Computed values

When the Zr<sub>2</sub>MoGe<sub>2</sub> (100) surface (No. 127) (10.2 Å thick film) is calculated with vdW-DF3-opt2 (remark: doubtful: it includes the strain energy of another functional's geometry), the surface energy γ is 2.46 J/m².

We ran MACE-MPA-0 (machine-learned potential) on the TaPt<sub>2</sub>Si<sub>3</sub> (110) surface (No. 26) (10.0 Å thick film) and found that its surface energy γ is 1.69 J/m².